Crystal  Symmetry  System  Theory  Remark  Result  experimental value
LiIr  P-6m2  +6.75% [0001]/[11-20] shear strain  DFT (PBE)  -  computed band gap 0.00 eV  -
boron nitride  P-6m2  -  PET-OMAD-S (machine-learned potential)  doubtful: it includes the strain energy of another functional's geometry  formation enthalpy -1.36 eV per atom  BN (hexagonal, P63/mmc): formation enthalpy -254.4 kJ/mol (298 K)